Calculations on LaCu2Si2 in I4/mmm ((100) surface orientation, in-plane transport direction orthogonal to [010], no grain boundaries, purely diffuse surface scattering) with r2SCAN + a Boltzmann size-effect model (remark: not checked against measurements; its bulk resistivity comes from a calculation that missed its lab check) yield a film resistivity ρ at t = 5 nm, T = 295 K of 24.7 uOhm cm, a film resistivity ρ at t = 10 nm, T = 295 K of 18.6 uOhm cm and a film resistivity ρ at t = 20 nm, T = 295 K of 15.3 uOhm cm.